Computed values

Compound & Symmetry & Method & Calculated smallest direct gap [eV] \\
\hline
Hg$_2$SSe$_2$Zn & Cmc2$_1$ & DFT (r2SCAN) & 0.236 \\